First-principles data

- BaB2SiS6 (space group P1, triclinic): MACE-MPA-0 (machine-learned potential) ΔEf -0.87 eV atom⁻¹
- Zn4S2SeTe (space group R3m, rhombohedral): HSE06 (remark: doubtful: it includes the strain energy of another functional's geometry) ΔEf -0.48 eV atom⁻¹